Calculated properties

In2Al4N5P (space group P3m1), on the lattice of Ga2Al4N5P
functional: PET-OMat-S (machine-learned potential)
remark: without LO-TO splitting
highest zone-center phonon: 859 cm-1